With N12-SX, we obtain for the (010) surface of SnGe2Se2Te (Cmc21) (9.1 Å film) an electron affinity (EA) of 3.41 eV.
Calculations on TiW (Cmme) with DFT-r2SCAN yield a unit cell dimension a of 3.154 angstrom, a unit-cell edge length b of 4.575 angstrom, a c lattice constant of 9.109 angstrom, a crystallographic density Dx of 11.71 g/cm^3, an average nearest-neighbor distance ⟨dNN⟩ of 2.711 angstrom and a shortest interatomic distance of 2.699 angstrom.
With DFT-r2SCAN, we obtain for a neutral Cd-on-Sn antisite in ilmenite CdSnO3 (R-3) (40-atom cell, from the pure elements) an E_form of 5.26 eV.
With MACE-MPA-0 (machine-learned potential), we obtain for the (100) Ba4PBiO surface (I4mm) (slab thickness = 12.8 Å) a γ_surf of 0.38 J/m2.
With HSEsol, we obtain for Sb5Se5S2 (C2/m) an electronic density of states near the Fermi level (within about 0.4 eV) of 0.267 states/eV per atom.
With DFT-r2SCAN, we obtain for the (110) In2PAs surface (P4/mmm) (slab thickness = 13.9 Å) an average nearest-neighbor distance ⟨dNN⟩ of 2.739 angstrom, a z_max − z_min of the slab's atomic positions of 11.48 angstrom and a shortest interatomic distance of 2.672 angstrom.
With PBEsol+SOC, we obtain for the (100) PtNi8 surface (I4/mmm) (slab thickness = 3.7 Å) a γ_surf of 2.52 J/m2.
With DFT-r2SCAN, we obtain for Au2Ag3Zn6 (C2/m) a shortest interatomic distance of 2.546 angstrom.
Calculations on a two-dimensional crystal of Ti2SbTe2 (R-3m) (3-layer slab) with mBEEF yield an electronic density of states near the Fermi level (within about 0.2 eV) of 0.571 states/eV per atom.
With DFT-HSE06, we obtain for the (100) scheelite-type RbO4I surface (slab thickness = 9.0 Å) an electron affinity (EA) of 4.35 eV.
Calculations on HfPd9Bi2 (P4/mmm) with optB88-vdW yield an electronic density of states near the Fermi level (within about 0.4 eV) of 0.483 states/eV per atom.
With LAK, we obtain for Na2FeSe2 (Ibam) (remark: not the ground state) a computed largest energy gap near the Fermi level of 1.241 eV and a computed energy gap between occupied and unoccupied states of 1.241 eV.
With r²SCAN+D3(BJ)-ATM, we obtain for the (001) surface of YCuS2 (P212121) (6.2 Å film) a γ_surf of 0.71 J/m2.
With HISS, we obtain for the (10-10) LaIr2PdAl4 surface (R-3m) (slab thickness = 3.7 Å) a work function Φ of 3.68 eV.
With DFT-HSE06, we obtain for a Vac_{Ge}^× center (next to 1 C) in Ge3SiC (C2/m) (pure-element reservoirs, 30-atom supercell) (remark: doubtful: it includes the strain energy of another functional's geometry) an E_form of 1.89 eV.
With DFT-HSE06, we obtain for LaAlO3 (lanthanum aluminium oxide) (Imma) a computed largest energy gap near the Fermi level of 5.220 eV and a computed energy gap between occupied and unoccupied states of 5.220 eV. Experimentally, LaAlO3 (amorphous) has a band gap of 5.6 eV.
Calculations on the (110) CaV3O8 surface (C2/m) (slab thickness = 9.3 Å) with DFT-HSE06 yield an electron affinity (EA) of 4.07 eV.
With rev-vdW-DF2, we obtain for a Cl_{S} center (site 3 of 3) in W3MoS3Te5 (P1) (1/6 substitution) (remark: doubtful: it includes the strain energy of another functional's geometry) a substitutional energy of 1.23 eV.
Calculations on an Ir_{Zn} center (site 1 of 3) in α-trizinc diphosphide (P4_2/nmc) (1/24 substitution) with r²SCAN+D3(BJ)-ATM+SOC yield a substitutional energy of 1.30 eV.
Calculations on La3Y2ScO6 (C2/m) with B3PW91 (remark: doubtful: it includes the strain energy of another functional's geometry) yield a mixing energy relative to LaYO2 and LaScO2 in the R-3m structure of 4.799 meV per atom.
With MACE-MPA-0 (machine-learned potential), we obtain for Y2Ge3N4O3 (P-421m) a modulus of rigidity (Hill average) of 65.35 GPa, a modulus of elasticity (Hill average) of 168.8 GPa, a c11 of 227.2 GPa, a c12 of 114.6 GPa, a c13 of 76.73 GPa and a c33 of 229.0 GPa.
With DFT-PBEsol, we obtain for the (100) AuCu3 surface (I4/mmm) (slab thickness = 7.4 Å) a γ_surf of 1.65 J/m2.
With DFT-r2SCAN, we obtain for HfZn3Al2Ga (C2/m) a crystallographic density Dx of 6.647 g/cm^3, an average nearest-neighbor distance ⟨dNN⟩ of 2.760 angstrom, a unit cell dimension a of 9.638 angstrom, a unit-cell edge length b of 5.516 angstrom, a c lattice constant of 5.661 angstrom and a cell angle beta (conventional cell) of 124.2 deg.
With DFT (LDA), we obtain for the (010) InAl2Sb3 surface (Imm2) (slab thickness = 6.7 Å) (remark: doubtful: the gap is so narrow that the bands may be crossed or inverted) a computed minimum direct band gap of 0.633 eV.
Calculations on NbV3Mo2Si2 (Pmm2) with DFT-PBEsol yield a longitudinal sound velocity vl (polycrystalline) of 7.240 km s⁻¹, a polycrystalline transverse sound velocity of 4.059 km s⁻¹ and a Debye temperature ΘD from the average sound velocity of 560.7 K.
With DFT-r2SCAN, we obtain for Cd substituting for La in La2W3O12 (C2/c) (1 in 4) (remark: doubtful: the cell isn't fully relaxed) a substitutional energy of 9.51 eV.
With DFT-HSE06, we obtain for Mo substituting for Cu in L11 PtCu (R-3m) (1 in 16) a substitutional energy of 1.14 eV.
Calculations on Ca2MoWO8 (P2/c) with DFT-r2SCAN yield an electron effective mass of 3.39 m0.
With LAK, we obtain for FeTaO4 (iron orthotantalate) (C2/m) a computed energy band gap of 1.63 eV.
With DFT-PBEsol, we obtain for Mg3HfTi2N6 (C2/m) a polycrystalline transverse sound velocity of 5.109 km s⁻¹ and a Debye temperature ΘD from the average sound velocity of 775.1 K.
With HISS, we obtain for the (10-10) Fe5Sn surface (P-3m1) (slab thickness = 14.2 Å) a work function Φ of 3.50 eV.
Calculations on the (110) Sc2NiAl surface (P4/mmm) (slab thickness = 4.5 Å) with DFT-PBEsol yield a computed energy band gap of 0.00 eV.